Simulation summary

At the r2SCAN+rVV10 level, NbInO3 in Pca21 shows a calculated min. direct gap of 0.40 eV.
According to r2SCAN+U, NiZn2O3 in P-3m1 has a volume per atom of 9.5 Å³ per atom.
At the r2SCAN+rVV10 level, Cr2S3 in Pbcn shows a largest atomic magnetic moment of 2.78 μ_B, a μ_0M_s of 0.85 T and an energy of the lowest non-ferromagnetic order relative to the ferromagnetic state of 18.5 meV per magnetic atom. Experimentally, Cr2S3 (hexagonal) has an ordered moment of 2.1 μB (for Cr, neutron diffraction).
According to r2SCAN+U, OsTi2Sr2KO9 in P21/m has a G of 114 GPa and an E-modulus of 284 GPa.